HSE06 hybrid DFT gives hydrogen interstitial in a-Ga2O3 (electron chemical potential at the CBM, ½H2 as the reservoir) (remark: a learned potential made the glass; the activation energy is too high, to judge by measurements) a standard deviation across samples of the minimum formation energy plus long-range diffusion barrier, charge +1 of 0.08 eV.

RPBE//PBE0-D3(BJ) predicts that the gas-phase reaction CH3CH(OH)CH2NCH2 → CH3CHCHNCH2 + H2O (remark: not checked against measurements) has a ΔHr(T = 298 K) of 3.5 kJ mol⁻¹.

HSE06 hybrid DFT gives a Si dangling bond (three O back bonds) near the SiO2/Si(111) interface (model 2) (1.2 Å into the a-SiO2 from interface 1) (remark: one site in one model; this method missed its lab check) a Fermi-contact term A_iso for Si-29, atom of highest spin density, q = 0 of -1261.8 MHz.

DD-r2SCAN predicts that a N-for-O substitution in baddeleyite-type HfO2 (charge-state-specific ground-state geometry) (remark: the supercell may bias an open shell's anisotropy; not checked against measurements) has a biaxial strain coefficient of the formation energy ((001) plane, tensile strain positive) in charge state +2, Fermi energy at the valence-band maximum of -32 meV/% and a dE_f/dε (uniaxial stress ∥ [100], tensile ε > 0, q = +2, EF = E_VBM) of 20 meV/%.

unimolecular rate theory on PBE0-D3(BJ) gives gaseous CH3NC(CH3)NCO (p = 10 Pa, p(N2) = 100 Pa) (remark: the same calculation in ωB97M-V missed its lab check on main-group rates; faster routes may be missing) a base-10 logarithm of the total one-step unimolecular dissociation rate in s⁻¹ at 100 °C of -11.8, a base-10 logarithm of the total one-step unimolecular dissociation rate in s⁻¹ at 200 °C of -6.3, a base-10 logarithm of the total one-step unimolecular dissociation rate in s⁻¹ at 300 °C of -2.7, a base-10 logarithm of the total one-step unimolecular dissociation rate in s⁻¹ at 400 °C of -0.2 and a decomposition temperature at a total one-step unimolecular rate of 0.01 s⁻¹ of 325 °C.

HSE06 hybrid DFT gives an O–As defect pair (O_{i}–As_{Si}) in α-quartz SiO2 (space group P3_221, No. 154) (charge 0, spin 1/2, about C1 symmetry, nucleus: O with 1 Si at 1.61 Å and 1 As at 1.75 Å, 2.4 Å from the atom with the most spin) a smallest-magnitude principal value of the ¹⁷O hyperfine tensor of 1.34 MHz, a principal component of A(¹⁷O) with the second-largest magnitude of 2.05 MHz, a principal component of A(¹⁷O) with the largest absolute value of -18.4 MHz and an A_iso^core(¹⁷O) of 4.72 MHz.

HSE06 hybrid DFT predicts that a C-for-O substitution in MgO (space group Fm-3m, No. 225) (charge-state-specific ground-state geometry) (remark: not checked against measurements) has a one third of the trace of the isotropic elastic dipole tensor, Tr(P)/3, in the -2 charge state with the Fermi energy at the valence-band edge (positive if the defect expands the lattice) of 16.5 eV.

RPBE//rev-vdW-DF2 gives SiCl2F surface species on a CoSi2(111) slab with silicon termination (remark: the same calculation in rev-vdW-DF2 missed its lab check) a formation energy referenced to gas-phase HF, SiH4, HCl and H2 of -2.82 eV.

rev-vdW-DF2 with HSE06 band edges gives the Ag interstitial in CuAu-ordered Ga0.5Al0.5As (ordered compound, μi set to the pure elements) (remark: a lower state may be missing; not checked against measurements) a formation energy (EF = Eg/2) of 2.02 eV and a favoured charge state with the Fermi energy at the middle of the band gap of 1 e.

r2SCAN (VASP) predicts that Pd solute atom at an Al lattice site, coherent TB on (111), in Al (space group Fm-3m, No. 225) has a ΔV_rel at a site remote from the fault plane of -3.4 Å3.

r2SCAN+rVV10 gives antipolar orthorhombic (Pbca) ZrO2 with Ce on 6.25% of the cation sites (clamped to the polar phase's (111) plane at -1% biaxial strain, in its own lowest orientation, one quasi-random Zr30Ce2O64 cell) an effective coordination number of Ce of 6.8, a mean bond length around Ce of 2.258 Å, an effective coordination number of Zr of 6.8, a mean bond length around Zr of 2.146 Å, an effective coordination number of O of 3.4 and a mean bond length around O of 2.149 Å.

LAK + defect scattering theory gives off-center substitutional Cl at the Al site in Zr3Al (space group Pm-3m, No. 221) (remark: not checked against measurements) a dρ_0/dc (c → 0) of 22.8 μΩ cm per at.%.

PBEsol on rescaled r2SCAN geometries predicts that an isolated 1.17 nm thick (110) slab of Ta (space group Im-3m, No. 229) (thickness: 5 atomic layers, adsorbate: Cl (ordered, top side only), coverage: 6.5 atoms/nm²) (remark: not checked against measurements) has an adsorption energy per Cl atom relative to ½ Cl2 (negative = bound, no ZPE) of -3.23 eV.

LAK on r2SCAN geometries gives an O atom (neighbours Ga at 1.90 Å (which has 4 O), In at 2.27 Å (6 O), In at 2.37 Å (4 O), In at 2.40 Å (5 O); 3.03 Å from the defect) at an O vacancy (charge +1; the missing O was bonded to 3 In and 1 Ga; nearest metals In at 1.9 Å, Ga at 2.0 Å, In at 2.7 Å, In at 2.7 Å and In at 3.6 Å) in amorphous phase of In-Ga-Zn-O with 3:1:1 cation stoichiometry (remark: not checked against measurements; a learned potential made the glass; this form is never the stable one in HSE06) a Fermi contact coupling A_iso of ¹⁷O of -56.0 MHz, a ¹⁷O hyperfine principal value (smallest in magnitude) of -45.0 MHz, a principal value of A(¹⁷O) with the second-largest magnitude of -45.4 MHz and a ¹⁷O hyperfine coupling Azz (largest-magnitude principal value) of -77.5 MHz.

r2SCAN+rVV10 gives Si(nPr)Cl3 adsorbed on Si(100)-(2×1), with one OH and one H on each dimer, and every OH on the same side of the row (molecular adsorption, coverage 0.85 nm⁻²) a net charge of the adsorbed species by Bader partitioning of 0.01 e and a vacuum level shift ΔE_vac due to adsorption of 0.18 eV.

ωB97M-V//r2SCAN+rVV10 gives the reaction O-H* + Si2H6 → O-SiH2(SiH3)* + H2 on a-Al2O3 (7.2 OH/nm²) (surface cell area 1.11 nm²) (remark: r2SCAN+rVV10 missed its lab check on barriers; includes a surface proton's move; one patch of a glass that a learned potential made; the slab has a lower form) an activation barrier relative to the adsorbed state of 1.29 eV.